r2SCAN meta-GGA gives InGa4PBi4 (space group R3m) (remark: without LO-TO splitting) a highest zone-center phonon frequency of 301 cm⁻¹.

HSEsol gives V3N (space group P6322) (on the lattice of W3N) (remark: without LO-TO splitting) a highest zone-center phonon frequency of 592 cm⁻¹.

rVV10 predicts that monoclinic TeS2 (tellurium disulfide) (space group #5) (remark: doubtful: it relaxed to a cell whose proportions differ from the given one's by over 8%; without LO-TO splitting) has a highest zone-center phonon frequency of 359 cm⁻¹.

HSE06 hybrid DFT gives CaZnAl2 (space group R-3m) (remark: without LO-TO splitting) a highest zone-center phonon frequency of 275 cm⁻¹.

HSE06 hybrid DFT predicts that tetragonal Sc4RhIn (space group #123) (remark: without LO-TO splitting) has a highest zone-center phonon frequency of 284 cm⁻¹.

HISS predicts that CdSc2ZrO (space group P4/mmm) (on the lattice of MgSc2ZrO) (remark: without LO-TO splitting) has a highest zone-center phonon frequency of 460 cm⁻¹.

DFT (PBEsol) predicts that KNa2BiBr6 (space group R3) (+1.6% biaxial strain in the (0001) plane) (remark: without LO-TO splitting) has a highest zone-center phonon frequency of 160 cm⁻¹.

PBEsol+D3(BJ)-ATM gives tetragonal Al2Se5 (space group #87) (-1% biaxial strain in the (001) plane) (remark: without LO-TO splitting) a highest zone-center phonon frequency of 405 cm⁻¹.